Computed values

crystal & case & theory & remark & O K-edge absorption threshold (taken at a cross-section of 0.25 Mb) [eV] & center of mass of the O K-edge XAS spectrum between 528 and 548 eV [eV] & O K-edge XAS peak position (1st of 3 peaks) [eV] & O K-edge XAS peak position (peak 2 of 3) [eV] & O K-edge XANES peak position (peak 3 of 3) [eV] \\
\hline
amorphous InGaZnO4 (a-InGaZnO4) & O atom (neighbours Ga at 1.80 Å (which has 4 O), Ga at 1.88 Å (5 O), Zn at 1.92 Å (5 O)), pristine, quenched model 1, 1 eV broadening, energies calibrated against the measured ZnO peak & r²SCAN with a full core hole & such values missed their lab check; a learned potential made the glass & 532.57 & 538.97 & 534.7 & 537.7 & 539.9 \\